When LaAlO3 perovskite ((110) layer biaxially strained by +2%, C2/c space group, pseudocubic a axis no longer than b) is calculated with PBEsol on r2SCAN+rVV10 geometries (remark: not checked against measurements), the average Born effective charge of La along the a axis is 4.38 e, the mean La BEC along b is 4.38 e, the Born effective charge along c averaged over all La ions is 4.48 e, the average Born effective charge of Al along the a axis is 2.94 e, the mean Al BEC along b is 2.94 e and the Born effective charge along c averaged over all Al ions is 2.94 e.
We ran PBEsol on r2SCAN+rVV10 geometries on LaYbO3 perovskite (space group 62 (Pnma), zero applied stress, pseudo-cubic basis with c ≥ b ≥ a) (remark: not checked against measurements) and found that its average Born effective charge of La along the a axis is 4.30 e, its mean La BEC along b is 4.30 e, its Born effective charge along c averaged over all La ions is 3.78 e, its average Born effective charge of Yb along the a axis is 3.88 e, its mean Yb BEC along b is 3.88 e and its Born effective charge along c averaged over all Yb ions is 3.82 e.